First-principles data

Crystal  Space group  Case  Theory  Remark  Result
β-Si$_{3}$N$_{4}$(0001) with surface group densities of 6.0 nm⁻² for NH$_{2}$ and 6.0 nm⁻² for NH  -  etch step (*N)2(*NH)Ge(NH2) + HF(g) → (*N)2(*NH)GeF + NH3(g) (HF replacing NH2; Ge in place of the reacting Si atom), 1.50 nm² cell  HSE06-D3(BJ)//r²SCAN+rVV10  the saddle covers only a later part of the step  calculated electronic gap of the thin slab model at the TS geometry, counting surface states 4.12 eV
removal of one hydrogen atom from an isolated FeH(CO)$_{4}$ molecule to leave Fe(CO)$_{4}$  -  -  r²SCAN-D4//ωB97X-D3(BJ)  not checked against measurements; a ground state's spin is unsure  BDE(0 K) 2.59 eV
the reaction MoOCl4* → MoOCl3* + Cl* on Mo(110) precovered with 23.2 B per nm²  -  1.12 nm² cell  optB88-vdW//rev-vdW-DF2  the same calculation in rev-vdW-DF2 missed its lab check on clean surfaces' barriers  reverse reaction barrier with respect to separately adsorbed products 1.93 eV; TS energy vs. gas-phase reactant -1.91 eV
silicon-I  -  Mo$_{Si}$ center, charge 0, spin 1, about Td symmetry, nucleus: Si with 4 Si at 2.35 to 2.36 Å, 3.89 Å from the atom with the most spin, mean of 12 alike  hybrid DFT (HSE06)  the isotropic part lacks core polarization  ²⁹Si isotropic hyperfine coupling constant -13.9 MHz; ²⁹Si anisotropic HFCC A$_{aniso}$ (A∥ = A$_{iso}$ + 2A_aniso) -0.94 MHz
germania (GeO$_{2}$)  P4$_{2}$/mnm, No. 136  slip by [001] on (110), between atomic planes 0.70 Å apart  HSE06 on r²SCAN geometries  not checked against measurements  unstable stacking energy, atoms relaxed laterally as well as along the fault normal 1913 mJ/m²
amorphous InGaZnO$_{4}$ with a low mass density of 5.53 g cm⁻³  -  O atom (bonded to 1 In, 1 Ga and 1 Zn; 3.14 Å from the defect) at interstitial H (charge +1; as a hydroxyl; nearest metals Zn at 2.4 Å, Ga at 2.5 Å, Ga at 2.5 Å, In at 2.6 Å and In at 3.0 Å)  DFT (r2SCAN)  not checked against measurements; a learned potential made the glass; without the cell's charged background, about 0.2 eV higher per unit of positive charge; with the core hole its sign may differ  O 1s BE shift (initial state only) vs. mean O BE of the defect-free film -0.09 eV; initial-state O 1s core-level binding energy shift relative to the same atom in the defect-free structure 0.16 eV
a-Al$_{2}$O$_{3}$ (7.2 OH/nm²)  -  reaction O-H* + MoO2Cl2 → O-MoO2Cl* + HCl at a full inhibitor layer of aniline (bound by aniline + OH* → C6H6N* + H2O; 4.5 per nm²), less one molecule per cell,, 1.11 nm² cell  HSE06-D3(BJ)//r²SCAN+rVV10  not checked against measurements; a structure isn't fully relaxed; one patch of a glass that a learned potential made; the slab has a lower form  E(separated products) − E(separated reactants) 0.20 eV
Ir(111), with a quarter layer of O in fcc hollows (2×2)  -  Cl atom (in Cl5W; bonded to W; Cl-W 2.25 Å; one of 2 alike) of reacted WCl6 (split into Cl5W (on Ir and O) and Cl (on Ir)), coverage 0.98 per nm²  r²SCAN ΔSCF on r²SCAN+rVV10 geometries  not checked against measurements; other products may be lower  Cl 2p3/2 binding energy shift relative to Cl bonded to W in gas-phase WCl$_{6}$ (work function of the adsorbate-free surface added) -1.99 eV; initial-state part of BE(Cl 2p3/2) + Φ(adsorbate-free surface) − BE(2p3/2 of W-bonded Cl in WCl$_{6}$ gas) 0.14 eV; screening term in ΔE$_{B}$(Cl 2p3/2) relative to W-bound Cl in WCl$_{6}$(g), with the adsorbate-free work function φ added to the Fermi-referenced E$_{B}$ -2.13 eV
phosphosilicate glass (PSG) with P:Si = 1:8 (Si$_{32}$P$_{4}$O$_{74}$ model)  -  reaction Si-O + HF → Si-F + H-O of one molecule with one Si-O bond, at one 1.61 Å bond picked as typical, with the attacked Si bonded to 4 O, and the leaving O to 2 Si at an angle of 162° to the bond  r²SCAN on r²SCAN+rVV10 geometries  the same calculation in r2SCAN+rVV10 missed its lab check on reaction energies; the glass is a bond-switching model  reaction energy relative to the gas-phase molecule and the pristine glass (negative = exothermic) -0.11 eV
amorphous In-Ga-Zn oxide (In:Ga:Zn = 10:1:1)  -  O atom (bonded to 2 In and 2 Zn; 3.10 Å from the defect) at interstitial H (charge +1; as a hydroxyl; nearest metals Zn at 2.4 Å, In at 2.6 Å, Ga at 2.6 Å, In at 2.7 Å and In at 2.8 Å)  DFT (r2SCAN)  not checked against measurements; a learned potential made the glass; without the cell's charged background, about 0.2 eV higher per unit of positive charge; with the core hole its sign may differ  O 1s BE shift (initial state only) vs. mean O BE of the defect-free film -0.44 eV; initial-state O 1s core-level binding energy shift relative to the same atom in the defect-free structure 0.11 eV
gaseous GaMe2(C2H4)  -  name: (ethylene)dimethylgallium  ωB97M-V//ωB97X-D3(BJ)  not checked against measurements  adiabatic electron affinity 1.06 eV
pseudomorphic V overlayer on Au(100)  -  -  rev-vdW-DF2  the same calculation in r2SCAN+rVV10 missed its lab check on wetting; the program warned about an electronic state  −E$_{ads}$ per atom for the first monolayer, relative to free atoms (positive = bound) 4.39 eV
bond-breaking step that turns adsorbed CH$_{3}$CH into adsorbed CH$_{3}$C plus hydrogen adatom on Co/Si-terminated CoSi(100)  -  -  optB88-vdW//rev-vdW-DF2  not checked against measurements  surface reaction energy ΔE, each adsorbate in its own cell 0.29 eV
gaseous ScMe  -  name: methylscandium  ωB97M-V//ωB97X-D3(BJ)  not checked against measurements; spin-contaminated; not a one-electron transition, so may not be a spectrum's first strong band  vertical ionization potential 6.13 eV
ordered Hf$_{0.5}$Zr$_{0.5}$O$_{2}$  P$\bar{1}$, No. 2  Cu$_{Zr}$ center, an ordered alloy  r²SCAN with HSE06 band edges  such peaks were too low in GaN; this method missed its lab check on levels  E$_{em}$ (radiative e⁻ capture, initial charge -1) 2.50 eV
amorphous In-Zn oxide (In:Zn = 5:1)  -  In atom (bonded to 6 O at 2.04 to 2.40 Å), defect-free, quenched sample 2  DFT (r2SCAN)  such values missed their lab check, which had only other elements; a learned potential made the glass  ¹¹⁵In NQCC (C_Q) -286 MHz; EFG asymmetry parameter η 0.05
wurtzite ZnO  P63mc  Ca on Zn's site next to a vacancy of Zn, in the lowest form on its migration path  DFT (PBEsol)  a rival form or path lies close; not checked against measurements  lowest eigenvalue of the elastic dipole tensor in charge state -2, with the Fermi level at the VBM (positive for lattice expansion) -1.4 eV; intermediate principal value of the elastic dipole tensor (positive = expansive) for charge state -2, Fermi level at the VBM 8.1 eV; highest elastic dipole principal value for the defect with charge -2, Fermi level at the top of the valence band (expansion positive) 8.2 eV
alpha-quartz silica  -  Ga$_{Si}$-C$_{O}$ pair, charge 0, spin 1/2, about C1 symmetry, nucleus: C with 1 O at 1.38 Å, 1 Si at 1.83 Å and 1 Ga at 1.89 Å, part of the defect and with the most spin  DD-PBE0 on HSE06 geometries  -  ¹³C Fermi contact term a 113 MHz; anisotropic ¹³C HFC A$_{aniso}$ (A∥ = A$_{iso}$ + 2A_aniso) 72.7 MHz; spin-up minus spin-down electron count in the atom's Voronoi cell 0.781 electrons
reaction Ru(C2H5)Cp(CO)2* → Ru(C2H5)Cp(CO)* + CO* on Ru(0001) precovered with 3.1 C2H5 per nm²  -  1.59 nm² cell  r²SCAN+rVV10//rev-vdW-DF2  the same calculation in rev-vdW-DF2 missed its lab check on clean surfaces' barriers; the barrier may be too high, as the path starts above the reactants' lowest state  E$_{a}$ from the adsorbed reactant 0.63 eV; TS energy vs. gas-phase reactant -2.62 eV; TS energy shift, covered minus clean surface, gas-referenced 0.55 eV
amorphous InGaZnO_x (In/Ga/Zn molar ratio 5/1/3)  -  O atom (bonded to 2 In and 2 Zn; 3.54 Å from the defect) at an O vacancy holding one H (charge -1; as H on metal; the missing O was bonded to 2 In, 1 Ga and 1 Zn; nearest metals In at 1.8 Å, In at 1.9 Å, In at 2.7 Å, In at 3.3 Å and Ga at 3.6 Å)  DFT (r2SCAN)  such values missed their lab check; a learned potential made the glass; it may ionize in a larger cell; metals trap two of the electrons, and in HSE06 such forms are almost never as stable as charge +1  ¹⁷O C_Q -2.25 MHz; EFG asymmetry parameter η 0.80
substitutional Pt at the Ta site 4.0 Å below the Al-terminated Al$_{3}$Ta(110) surface  -  -  rev-vdW-DF2  -  perpendicular height of platinum measured from the outermost atoms of the clean surface -3.49 angstrom; Pt displacement from the ideal lattice site 0.48 angstrom; nearest-neighbor Pt–Al distance 2.63 angstrom; Bader charge on Pt -2.60 e; largest shift in a host atom's position 0.19 angstrom
ZrO$_{2}$, polar orthorhombic Pca21 structure, O sublattice 6.25% vacant with no charge compensation  -  stress-free, Zr32O60 cell  r²SCAN+rVV10  -  average Z*$_{Born}$(Zr) 5.20 e; average Z*$_{Born}$(O) -2.77 e
trinickel aluminide (Ni$_{3}$Al)  Pm$\bar{3}$m, No. 221  F$_{i}$ center, most stable site, F next to 1 Al and 3 Ni, F taken from F2 gas  r²SCAN+rVV10 on rescaled r²SCAN geometries  not checked against measurements; run without spin, though r2SCAN would give the crystal moments  heat of solution without zero-point correction 0.73 eV; impurity solution energy after r2SCAN zero-point correction 0.78 eV
gas-phase dissociative electron attachment e⁻ + MoMeF5 → MoF5 + CH3⁻  -  -  r²SCAN-D4//ωB97X-D3(BJ)  not checked against measurements  thermochemical threshold at 0 K 1.35 eV